Calculated properties

| formula | symmetry | system | theory | remark | result |
|---|---|---|---|---|---|
| In5AlN6 | P3m1, #156 | neutral Al interstitial, supercell of 36 atoms | DFT-PBEsol | - | maximum displacement of a host atom from its unrelaxed position 0.614 Å |
| Ga7AlAs8 | Cm, #8 | neutral As vacancy (site 2 of 6), vs. pure elements, 32 atoms/cell | DFT (LDA) | doubtful: it includes the strain energy of another functional's geometry | formation enthalpy 3.33 eV |